DFT results

Q: What does r2SCAN+rVV10 give for MgCdSe2 [Pmn21]?
A: The lattice contribution to the thermal conductivity along a at 300 K (Boltzmann transport, r2SCAN functional) is 5.69 W/m·K, the b-axis κl at T = 300 K obtained by solving the BTE with the r²SCAN functional is 4.16 W/m·K, the c-axis lattice thermal conductivity at 300 K from the Boltzmann transport equation with r2SCAN is 4.96 W/m·K, the mean free path above which phonons carry half of the heat at 300 K (Boltzmann transport, r²SCAN) is 93.1 nm, the κL (avg., isotopically pure, 300 K, r2SCAN-BTE) is 5.06 W/m·K and the four-phonon scattering rate of heat-carrying phonons normalized to their total rate at 300 K (Boltzmann equation, r2SCAN functional) is 20.0 %.

Task: estimate the r²SCAN result for RbInTe2 [I4/mcm].
Answer: lattice contribution to the thermal conductivity along a at 300 K (Boltzmann transport, r2SCAN functional) 0.69 W/m·K, b-axis κl at T = 300 K obtained by solving the BTE with the r²SCAN functional 0.69 W/m·K, c-axis lattice thermal conductivity at 300 K from the Boltzmann transport equation with r2SCAN 2.09 W/m·K, mean free path above which phonons carry half of the heat at 300 K (Boltzmann transport, r²SCAN) 10.9 nm, κL (avg., isotopically pure, 300 K, r2SCAN-BTE) 1.17 W/m·K and four-phonon scattering rate of heat-carrying phonons normalized to their total rate at 300 K (Boltzmann equation, r2SCAN functional) 16.5 %